{"formula": "monoclinic WSi15C16", "sg": "Cm", "xc": "DFT (r2SCAN)", "density [g cm⁻³]": 3.91, "decomposition energy ΔEd (compound minus competing phases) [meV/atom]": 133, "cohesive energy of the solid [eV atom⁻¹]": 6.40}
{"formula": "orthorhombic PtSiSb", "sg": "Pbca", "case": "(0 1 0)-oriented surface", "xc": "DFT (r2SCAN)", "surface energy per unit area [J/m2]": 1.3}